1. TaSeS [R3m], R3m order with 15% unlike pairs: rev-vdW-DF2 E_form -0.99 eV atom⁻¹